Bi$_4$O$_{18}$Ti$_9$ (P$\bar{1}$, No. 2) was studied in DFT (r2SCAN), where its energy above the lowest-energy combination of other phases equals 83 meV atom⁻¹ and its N(E$_F$) equals 0.20 per eV per atom.
F$_4$O$_{20}$SbSr$_8$Ta$_3$Zn$_4$ (P1, No. 1) was studied in r2SCAN+rVV10, where its volumetric mass density equals 6.60 g/cm3, its energy above the lowest-energy combination of other phases equals 18 meV atom⁻¹ and its cohesion energy equals 5.76 eV/atom.
Gd$_2$O$_{10}$Rb$_5$Sc$_3$ (P2/c, No. 13) was studied in r2SCAN+U ΔSCF, scaled to measurement, where its estimated position of the lowest-energy 4f–5d absorption of trivalent cerium equals 1.90 eV.
CsW2O6 (Cmmm) was studied in DFT (r2SCAN), where its bulk modulus B equals 102 GPa.
Within DFT (r2SCAN), Be$_3$Se$_4$Zn (Pmn2$_1$, No. 31) is found to have a shear modulus of 47 GPa and an E-modulus of 118 GPa.
The (1 1 8) face of Al$_5$Hf$_2$Ir$_5$Os$_5$Ti$_2$Zr (I$\bar{4}$m2, No. 119) was studied in DFT (r2SCAN) (remark: may be polar), where its surface formation energy equals 2.82 J m-2.
BaMgTe$_2$ (R$\bar{3}$m, No. 166) was studied in a learned potential, on slabs that it relaxed and DFT didn't, where its weighted surface energy ⟨γ⟩ from the Wulff construction (slabs optimised with an ML potential, not with DFT) equals 0.34 J m-2, its surface area share of the dominant form in the equilibrium morphology (slabs relaxed by ML potential, not DFT) equals 98 %, its equilibrium morphology flatness from MLFF-optimised slabs without DFT re-optimisation equals 1, its Wulff shape elongation (MLIP-relaxed slabs, no DFT relaxation) equals 1.01 and its sphericity of the equilibrium crystal shape from slabs relaxed with a machine-learning potential rather than DFT equals 0.81.
Within DFT (r2SCAN), NaSc₂Ti₆Mo₂N₁₁ (R3̄m, #166) is found to have a shear modulus of 161 GPa and an E-modulus of 397 GPa.
Al$_7$O$_2$ (P$\bar{3}$m1, No. 164) was studied in r2SCAN+rVV10, where its bulk modulus B equals 114 GPa.
norbergite-type BFe$_3$O$_6$ was studied in r2SCAN+U, where its maximum magnetic moment on an individual atom equals 3.89 μB, its net magnetization equals 0.00 T and its energy change from FM to the most stable non-FM ordering equals -199 meV per magnetic atom.
Within DFT (r2SCAN), Ca$_2$MgPd$_{13}$Si$_2$ (P4/mmm, No. 123) is found to have a shear modulus of 47 GPa and an E-modulus of 125 GPa.
Within r2SCAN+rVV10, BiCaMg (I4/mmm, No. 139) is found to have a heat of formation of -0.73 eV/atom.
Within DFT (r2SCAN), Th2Ge2SiTe (Ama2) is found to have a mean atomic volume of 25.3 Å³/atom.
Within r2SCAN+rVV10, KNa$_3$Pb$_4$Se$_4$Te$_2$ (R$\bar{3}$m, No. 166) is found to have a shear modulus of 15 GPa and an E-modulus of 39 GPa.
Cl$_5$La$_5$O$_{13}$SrW$_2$Zn (P$\bar{1}$, No. 2) was studied in r2SCAN+rVV10, where its mean atomic volume equals 15.4 Å³/atom.
NNd$_5$Se$_4$ (R$\bar{3}$m, No. 166) was studied in DFT (r2SCAN) (remark: 4f moments left out), where its magnetic moment equals 0.00 μ_B/atom.
BaNaO$_6$TaTi (F$\bar{4}$3m, No. 216) was studied in hybrid DFT (HSE06), where its computed smallest valence-to-conduction band separation at the same k-point equals 3.37 eV, its volumetric mass density equals 6.50 g/cm3 and its energy above the lowest-energy combination of other phases equals 24 meV atom⁻¹.
paraelectric lithium niobate (R$\bar{3}$c, No. 167) was studied in G0W0@r2SCAN, where its computed QP gap at the G0W0 level equals 4.03 eV. In experiments on LiNbO3 (R3c), the band gap is 4.19 eV (ultraviolet reflectivity).
Ga15TcON15 (Cm) was studied in DFT (r2SCAN), where its bulk modulus B equals 188 GPa.
AgO$_{40}$Sc$_{15}$Se$_8$ (P1, No. 1) was studied in DFT (r2SCAN), where its E-modulus equals 128 GPa.
Within DFT (r2SCAN), the (0 0 1) face of N$_{48}$UW$_{23}$ (C222, No. 21) (remark: may be polar) is found to have a surface formation energy of 1.26 J m-2.
Within DFT (r2SCAN), Mn$_3$N$_4$Sc (Pm$\bar{3}$m, No. 221) is found to have a mean atomic volume of 9.8 Å³/atom.
Within DFT (r2SCAN), ScPt5Pb2 (I4/mmm) is found to have a bulk modulus B of 60 GPa.
Within DFT (r2SCAN), CoMnPd$_2$ (Fm$\bar{3}$m, No. 225) is found to have a magnetic moment of 0.63 μ_B/atom.
Within DFT (r2SCAN), C$_3$Pt$_2$W$_4$ (P6$_3$/mmc, No. 194) is found to have a magnetic moment of 0.00 μ_B/atom.
The (21$\bar{3}$0) face of CLa$_3$Sb (P6$_3$/mmc, No. 194) was studied in DFT (r2SCAN), where its surface formation energy equals 0.63 J m-2.
Within hybrid DFT (HSE06), H$_2$SiCO (P4/m, No. 83) is found to have a computed smallest valence-to-conduction band separation at the same k-point of 5.85 eV.
AlCo$_5$Th$_4$Y$_8$ (Immm, No. 71) was studied in DFT (r2SCAN), where its volumetric mass density equals 7.23 g/cm3, its energy above the lowest-energy combination of other phases equals 23 meV atom⁻¹, its cohesion energy equals 4.80 eV/atom and its N(E$_F$) equals 0.72 per eV per atom.
Within r2SCAN+rVV10, Hf2Tl3BBi2 (P-3m1) is found to have a heat of formation of -0.28 eV/atom.
GdHf3Ti8O23Cl (P1) was studied in DFT (r2SCAN), where its volumetric mass density equals 5.62 g/cm3, its energy above the lowest-energy combination of other phases equals 71 meV atom⁻¹ and its cohesion energy equals 6.91 eV/atom.
AgGe$_7$In$_7$O$_{28}$S (P1, No. 1) was studied in DFT (r2SCAN), where its heat of formation equals -1.70 eV/atom.
ordered In$_{0.75}$Al$_{0.25}$As (P$\bar{4}$3m, No. 215) was studied in r2SCAN+rVV10, where its elongation of the Wulff shape equals 1, its Wulff shape flatness equals 1, its fraction of the Wulff shape covered by the predominant {hkl} family equals 95 %, its Wulff-averaged surface energy equals 0.76 J m-2, its formation energy of a 5-nanometer particle equals -0.249 eV/atom and its degree of sphericity of the equilibrium crystal habit equals 0.92.